DFT results

- CaWO4 (Cmcm): HSE06 theoretical minimum direct band gap 6.48 eV